HSE gives rhombohedral Pd2NiAu (10-10) in R-3m (film thickness 5.6 Å) a density of states within about 0.2 eV of the Fermi level of 0.306 states/eV per atom, a spin polarisation near the Fermi level of -30.29 % and a largest spin moment on one atom of 1.478 μB. r²SCAN+rVV10 gives orthorhombic VNi5 in Cmmm a density of states within about 0.2 eV of the Fermi level of 1.063 states/eV per atom. r²SCAN predicts that tetragonal V3Ru2 (110) in P4/mmm (film thickness 6.3 Å) (remark: doubtful) has a density of states within about 0.2 eV of the Fermi level of 1.024 states/eV per atom. GGA-PBEsol predicts that cubic RuPdGa2 (110) in Fm-3m (film thickness 10.7 Å) (remark: doubtful) has a density of states within about 0.2 eV of the Fermi level of 0.432 states/eV per atom. r²SCAN+SOC predicts that tetragonal Mg2La3Ag (110) in P4/mmm (film thickness 11.0 Å) has a density of states within about 0.2 eV of the Fermi level of 1.069 states/eV per atom. MS0 gives hexagonal Hf4ZnAlN2 in P-6m2 a density of states within about 0.2 eV of the Fermi level of 0.283 states/eV per atom. AM05 gives tetragonal TiNb7 (100) in I4/mmm (film thickness 4.6 Å) (remark: doubtful) a density of states within about 0.2 eV of the Fermi level of 1.390 states/eV per atom. HSE12 predicts that orthorhombic Ni2B (001) in Pnma (film thickness 9.3 Å) has a density of states within about 0.2 eV of the Fermi level of 0.315 states/eV per atom. GGA-PBEsol predicts that hexagonal La3RhAl3Sn2 (10-10) in P-62m (film thickness 19.3 Å) has a density of states within about 0.2 eV of the Fermi level of 0.540 states/eV per atom. r²SCAN gives orthorhombic ZrAu3 (100) in Pmmn (film thickness 9.6 Å) a density of states within about 0.2 eV of the Fermi level of 0.623 states/eV per atom. GGA-PBEsol gives trigonal PdAg5Sn2 (11-20) in P3m1 (film thickness 6.1 Å) a density of states within about 0.2 eV of the Fermi level of 0.323 states/eV per atom. GGA-PBEsol predicts that TaWGe in P-62m has a density of states within about 0.2 eV of the Fermi level of 0.338 states/eV per atom, a shear modulus (Hill average) of 111.7 GPa, a Young's modulus (Hill average) of 290.9 GPa, an elastic constant C11 of 389.1 GPa, an elastic constant C12 of 179.7 GPa and an elastic constant C13 of 184.8 GPa. GGA-PBEsol gives the (100) surface of Zr2Ti2BiSb in I4mm (6.0 Å film) a density of states within about 0.2 eV of the Fermi level of 1.517 states/eV per atom. HSE gives tetragonal WPtNi in I4mm a density of states within about 0.2 eV of the Fermi level of 0.556 states/eV per atom and a mean Fermi velocity of 6.549 10⁵ m/s. MGGAC predicts that monoclinic PdAuSn6Sb2 (100) in C2 (film thickness 5.8 Å) has a density of states within about 0.2 eV of the Fermi level of 0.387 states/eV per atom. HSE predicts that a (10-10)-cut slab of ScPd2Sn (roughly 12 angstroms thick, using the ordered phase's crystallographic axes, outermost palladium atoms replaced by platinum) has a density of states within about 0.2 eV of the Fermi level of 0.491 states/eV per atom.